Simulation summary

Formula & Case & Method & Remark & Vertical charge transition level above the VBM of amorphous Al2O3 (charge +2 → +1) [eV] & Reorganisation energy released in charge state +1 after vertical charge transition from +2 [eV] & Vertical charge transition level above the VBM of amorphous Al2O3 (charge +1 → +2) [eV] & Reorganisation energy released in charge state +2 after vertical charge transition from +1 [eV] & ΔQ = (Σ mi ΔR_i²)^½ between charge states +2 and +1 [amu^½ Å] \\
\hline
oxygen vacancy near the a-Al2O3/a-SiO2 interface & z = 5.9 Å into a-SiO2 (z = 0 at interface 1), bonding neighbors: 2 Si & HSE & one site in one model; not converged with the cell's size; this method missed its lab check & 4.64 & 2.28 & 0.28 & 2.08 & 4.7 \\